C7H11NNiO8 (P-1)
functional: r2SCAN+U+rVV10
m*_DOS (electrons): 3.3 m0
CB effective density of states at 300 K: 1.5e+20 cm^-3
separation between the lowest conduction band and the next one of the same spin: 0.01 eV
ΔE from CBM to opposite-spin CBM: 0.03 eV
hole effective mass: 35 m0
mdh*: 8.8 m0

akimotoite (MgSiO3) (R-3)
functional: DFT (r2SCAN)
electron effective mass: 0.41 m0

LaSe2 (P21/c)
functional: r2SCAN+rVV10
K/G: 1.79
longitudinal wave speed cL: 4.34 km/s
shear-wave speed cs: 2.45 km/s
average sound velocity: 2.73 km/s
Debye temperature TD: 274 K
theoretical minimum κL: 0.59 W m-1 K-1

monoclinic C₂H₆ONCl (#11)
functional: r2SCAN+rVV10
ΔEf: -0.56 eV/atom

orthorhombic RbK₂MgCl₅ (#71)
functional: r2SCAN+rVV10 shifted to the HSE06 gap
na(589 nm): 1.61
refractive index for 589 nm light polarised parallel to the b-axis: 1.60
nc(589 nm): 1.61

NaCeIn4S8 (R3m)
functional: r2SCAN+rVV10
calculated electronic band gap: 0.00 eV

monoclinic Cu₂O(SeO₄) (#15)
functional: DFT (r2SCAN)
V/N: 11.8 A^3/atom

monoclinic Sr₆Au₂NS (#14)
functional: r2SCAN+rVV10
n(Au 5d) per atom summed over filled states: 9.9
EF-referenced center of mass of the occupied Au 5d partial DOS: -4.51 eV
n(N 2p) per atom summed over filled states: 4.9
EF-referenced center of mass of the occupied N 2p partial DOS: -1.90 eV
n(S 3p) per atom summed over filled states: 5.4
EF-referenced center of mass of the occupied S 3p partial DOS: -3.68 eV